{"compound": "monoclinic magnesium cadmium tin oxide (MgCdSn2O6)", "space_group": "Cm", "system": "-3% uniaxial strain along [100], other dimensions held", "method": "DFT (PBE)", "calculated min. direct gap [eV]": 1.382}